1. D022 titanium trialuminide(100) surface, 11.5 Å thick film: BLYP work function Φ 3.96 eV
2. TiSnSe₄ in No. 12, two-dimensional structure, 1 layer thick: rev-vdW-DF2 work function Φ 5.99 eV
3. 1T-titanium diselenide, two-dimensional structure, 3 ML: optB88-vdW work function Φ 5.66 eV
4. PbSb₂Te₄, indium on the lead site (In_{Pb}) in a sheet, site fraction 1/4: MS2 work function Φ 4.77 eV
5. CrB in Cmcm, (001) surface, 11.6 Å film: DFT (PBEsol) work function Φ 4.82 eV [expt.: CrB (Cmcm): work function 3.03 eV (298 K)]
6. hcp Hf in P63/mmc, (10-10) surface, 5.5 Å film: r2SCAN meta-GGA work function Φ 4.04 eV [expt.: Hf (P63/mmc): work function 3.53 eV (thermionic)]
7. Hf₂ZrCN₂(001) surface in No. 139, 13.9 Å thick film: DFT (PBE) work function Φ 2.52 eV
8. VB2, (11-20) film, about 8 Å thick: r2SCAN meta-GGA work function Φ 5.24 eV
9. Hf₂TiC₃(110) surface in No. 139, 9.1 Å thick film: rev-vdW-DF2 work function Φ 4.31 eV
10. HfVO₄(010) surface in No. 65, 13.3 Å thick film: revPBE work function Φ 5.01 eV
11. Ti2HgSn, (110) film, about 7 Å thick ({101} on the underlying tetragonal axes), with Pb for the outermost Hg: DFT (PBE) work function Φ 3.99 eV
12. LiSn(110) surface in No. 10, 8.1 Å thick film: DFT-LDA work function Φ 3.97 eV